First-principles data

Crystal	Space group	Method	Volume per atom [Å³/atom]
Ca3La3Ge4	Amm2	r²SCAN	28
SrCuAgSi$_{2}$	No. 119	r²SCAN	19
Cs$_{3}$Sr$_{2}$Br$_{5}$Cl$_{2}$	No. 139	r2SCAN+rVV10	42
Ba$_{2}$EuI$_{6}$	No. 189	r2SCAN+rVV10	39
Mn$_{2}$CrTaO$_{6}$	No. 146	r2SCAN+U	11
Sn2TeSe2	R-3m	r2SCAN+rVV10	28
RaSbO$_{2}$Br	No. 63	r²SCAN	24
Y$_{3}$Mg$_{3}$RhCuAu	No. 174	r²SCAN	22